Computed values

r2SCAN meta-GGA predicts that Ga₂CuIr₂FeTi₂ (P4̄m2, No. 115) (-1.5% (001) biaxial strain, out-of-plane dimension fixed) (remark: doubtful) has an elastic strain energy of 8.853 meV/atom and an average in-plane stress (tensile positive) of -6.937 GPa.
PET-OMAD-S+D3(BJ) (machine-learned potential) predicts that P2-type CoNaO₂ (+1.5% shear deformation between [11̄00] and [0001]) has an elastic strain energy of 0.429 meV/atom and a stress in shear of 1.009 GPa.